At the SCAN level, tetragonal RbSn₂PCl₆ in P4/mmm (-2.4% (100) biaxial strain) shows a density of states N(E) averaged over approximately E_F ± 0.2 eV of 1.389 states/eV per atom. According to rev-vdW-DF2, trigonal ReSSe in P3̄m1 has a density of states N(E) averaged over approximately E_F ± 0.2 eV of 0.682 states/eV per atom. According to DFT-PBEsol, cubic VRuSi in F4̄3m has a density of states N(E) averaged over approximately E_F ± 0.2 eV of 1.484 states/eV per atom and a mean Fermi speed of 2.314 10⁵ m/s. According to DFT-PBEsol, alpha-Ta₂C (pressure: 15 GPa) has a density of states N(E) averaged over approximately E_F ± 0.2 eV of 0.231 states/eV per atom. At the DFT-PBE level, orthorhombic NiP in Cmcm shows a density of states N(E) averaged over approximately E_F ± 0.2 eV of 0.428 states/eV per atom and a mean Fermi speed of 6.391 10⁵ m/s. According to DFT-PBEsol, V2O2S in I41md has a density of states N(E) averaged over approximately E_F ± 0.2 eV of 0.763 states/eV per atom, a near-E_F spin polarization of 23.52 % and a largest on-site spin moment of 1.035 Bohr magnetons. At the DFT-PBE level, CuMnO2 in C2/m (-0.75% uniaxial strain along [010]) (remark: doubtful) shows a density of states N(E) averaged over approximately E_F ± 0.2 eV of 0.082 states/eV per atom and a near-E_F spin polarization of 25.22 %. At the DFT-PBE level, Na3Sb in Pmm2 (+2.4% uniaxial strain along [010]) (remark: doubtful) shows a density of states N(E) averaged over approximately E_F ± 0.2 eV of 0.229 states/eV per atom and a mean Fermi speed of 6.474 10⁵ m/s. According to DFT (LDA), C15 LaNi2 in Fd-3m has a density of states N(E) averaged over approximately E_F ± 0.2 eV of 0.571 states/eV per atom. According to DFT-r2SCAN, tetragonal Sr₂TiNbO₆ in P4/mmm has a density of states N(E) averaged over approximately E_F ± 0.2 eV of 0.196 states/eV per atom. According to DFT-PBE, orthorhombic Ag₅CuSn₂ in Pmm2 (-2% (100) biaxial strain) has a density of states N(E) averaged over approximately E_F ± 0.2 eV of 0.281 states/eV per atom and a mean biaxial stress (tension positive) of -2.231 GPa. At the DFT (LDA) level, tetragonal CoCuAl₂ in P4/mmm shows a density of states N(E) averaged over approximately E_F ± 0.2 eV of 0.519 states/eV per atom, a mean Fermi speed of 4.456 10⁵ m/s, a near-E_F spin polarization of 2.40 % and a largest on-site spin moment of 0.196 Bohr magnetons. At the DFT-PBE level, monoclinic ordered Ba₀.₅Ca₀.₅Cd₂Sb₂ in P2/m (uniaxial strain ε = +4.5% along [010]) (remark: doubtful) shows a density of states N(E) averaged over approximately E_F ± 0.2 eV of 0.042 states/eV per atom. According to r2SCAN+D3(BJ), orthorhombic TiOCl in Pmmn (under biaxial strain of +3% in the (001) plane, other dimensions fixed) has a density of states N(E) averaged over approximately E_F ± 0.2 eV of 0.542 states/eV per atom. At the RPBE level, delta2-MoN shows a density of states N(E) averaged over approximately E_F ± 0.2 eV of 0.805 states/eV per atom. At the DFT-PBE level, tetragonal La₂ScTiO₆ in P4/mmm (pressure: 8 GPa) shows a density of states N(E) averaged over approximately E_F ± 0.2 eV of 0.405 states/eV per atom and a near-E_F spin polarization of 10.97 %.